compound & symmetry & system & functional & remark & semilocal EA [eV] & ionisation potential from a semi-local functional [eV] \\
\hline
AgMg₂GaSe₄ (110) surface & I4̄2m & - & r2SCAN meta-GGA & - & 4.18 & 6.17 \\
La₈GaAl₇O₂₄ (110) surface & Pm3̄m & - & r2SCAN meta-GGA & - & 2.30 & 6.32 \\
PrCdAsO & P4/nmm & (102) surface & r2SCAN+rVV10 & 4f levels left out & 2.58 & 4.15 \\
NaBi₅Ta₄O₁₈ (010) surface & Cm & - & r2SCAN+rVV10 & from the mean of two faces 2.2 eV apart & 2.77 & 6.10 \\
alumotantite (AlTaO₄) & - & (010)-oriented surface & r2SCAN+rVV10 & about 1.0 eV more on a face of like energy & 3.27 & 7.18 \\
Cu3TaTe4 & P-43m & (100) surface & r2SCAN meta-GGA & - & 3.17 & 4.54 \\
Bi₃O₂S₃ (001) surface & I4/mmm & - & r2SCAN+rVV10 & - & 4.22 & 4.74 \\
Li2CdGeS4 & Pmn21 & (010) surface & r2SCAN+rVV10 & - & 3.43 & 6.26 \\
BaZnPF (102) surface & P4/nmm & - & r2SCAN+rVV10 & - & 2.93 & 3.64 \\
matlockite-type SrClF (001) surface & P4/nmm & - & r2SCAN+rVV10 & - & 1.72 & 8.14 \\
CdAs₂ (110) surface & I4₁22 & - & r2SCAN+rVV10 & about 0.9 eV more on a face of like energy & 3.86 & 4.48 \\
Cs₂PbO₂ (011) surface & P1̄ & - & r2SCAN meta-GGA & - & 0.85 & 3.00 \\
BaY2NiO5 & Immm & (013) surface & r2SCAN+U+rVV10 & from the mean of two faces 0.6 eV apart; about 1.0 eV more on a face of like energy & 1.94 & 4.56 \\
Cu₂In₂SeS₃ (110) surface & C2 & - & r2SCAN+rVV10 & - & 4.91 & 5.20 \\
ZnP (111) surface & Pbca & - & r2SCAN+rVV10 & about 0.3 eV more on a face of like energy & 3.32 & 4.31 \\
Gd₂Zr₂O₇ pyrochlore (100) surface & - & - & r2SCAN+rVV10 & a learned potential puts a cut that couldn't be used 0.79 J/m² lower & -0.73 & 2.74 \\
AuScO₂ (101̄0) surface & P6₃/mmc & - & r2SCAN+rVV10 & - & 3.05 & 5.25 \\
InAlN₂ (100) surface & Pna2₁ & - & r2SCAN meta-GGA & - & 3.80 & 5.84 \\
orthorhombic CaTiO₃ (100) surface & - & - & r2SCAN+rVV10 & about 0.3 eV less on a face of like energy & 4.05 & 6.88 \\
CdZn₄S₅ (112̄0) surface & P3m1 & - & r2SCAN+rVV10 & - & 4.00 & 5.94 \\
Tl₄As₂S₅ (010) surface & Cm & - & r2SCAN+rVV10 & a learned potential puts a cut that couldn't be used 0.09 J/m² lower & 3.97 & 5.17 \\
AgZnGaTe₃ (010) surface & Cm & - & r2SCAN+rVV10 & - & 4.34 & 4.85 \\
AgIn₂SbTe₂ (001) surface & I4̄m2 & - & r2SCAN+rVV10 & - & 4.60 & 4.83 \\
Li2NbOF5 & Cm & (010) surface & r2SCAN+rVV10 & - & 3.28 & 8.05 \\
Cu₂BeSiTe₄ (211) surface & I4̄2m & - & r2SCAN+rVV10 & - & 4.23 & 4.54 \\
RbCr₃O₈ (001) surface & C2/m & - & r2SCAN+rVV10 & - & 3.10 & 4.62 \\
Nd₂TeS₂ (0001) surface & P3̄m1 & - & r2SCAN+rVV10 & about 0.8 eV less on a face of like energy; 4f levels left out & 4.10 & 5.92 \\
ZnSbO₃ (112̄0) surface & R3 & - & r2SCAN+rVV10 & from the mean of two faces 0.6 eV apart & 4.26 & 5.79 \\
AgCuCdSiTe4 & I-4 & (102) surface & r2SCAN+rVV10 & - & 4.41 & 5.05 \\
MgGa₂SiN₄ (110) surface & I4̄2m & - & r2SCAN meta-GGA & from the mean of two faces 0.9 eV apart & 2.76 & 6.08 \\
TbO(OH) & P2₁/m & (001)-oriented surface & r2SCAN+rVV10 & 4f levels left out & 0.44 & 4.92 \\
Cs₃Te₂S (112̄0) surface & P6̄2m & - & r2SCAN+rVV10 & about 0.7 eV more on a face of like energy & 1.96 & 2.82 \\